AlO₄P (space group I-4, No. 82), neutral vacancy on the Al sublattice, under -1% of biaxial strain in the (001) plane, 30-atom cell, from the pure elements by MACE-MPA-0 (machine-learned potential) => formation energy 13.05 eV